Computed values

Formula	Symmetry	Theory	Remark	Energy of mixing from MgPb4S5 and MgPb4Se5 in the Immm structure [meV/atom]
MgPb4Se2S3	Imm2	PET-MAD-S 1.6 (machine-learned potential)	doubtful: the cell and its end members may not have kept one structure	4.924